diffusion of the interstitial C along the Σ5 (310)[001] symmetric tilt grain boundary in fluorite CoSi2 by GGA-PBEsol (remark: not checked against measurements; the defect's lowest form includes an antisite, and might come apart; some host atoms leave their sites in the lowest form) → point-defect segregation energy from bulk CoSi₂ (negative if exothermic) -1.07 eV